First-principles data

* O4SiV2 (space group P-3m1, trigonal): DFT-r2SCAN formation energy -2.54 eV/atom
* BiCl2O2Sc (space group P4mm, tetragonal): r2SCAN+rVV10 density 5.75 g/cm³, energy above competing phases 90 meV/atom, cohesive energy 4.85 eV/atom
* Br4Cl2Li2Zr (space group C2/m, monoclinic): DFT-r2SCAN net magnetic moment 0.00 μB/atom
* LaTaO4 (space group C2/c): DFT-HSE06 calculated least direct gap 5.87 eV
* Li2Ni2O6Te (space group Cm, monoclinic): r2SCAN+U calculated band gap 3.04 eV
* AuF7V (space group C2/m, monoclinic): r2SCAN+U largest atomic moment 0.41 μB, magnetisation 0.00 T, lead of parallel spins over the best other order -36 meV per magnetic atom
* Lu2O6W (space group P312, trigonal): DFT-HSE06 calculated band gap 4.54 eV
* Mn2NaO12Pd4 (space group P2/m, monoclinic): r2SCAN+U density 4.73 g/cm³, energy above competing phases 49 meV/atom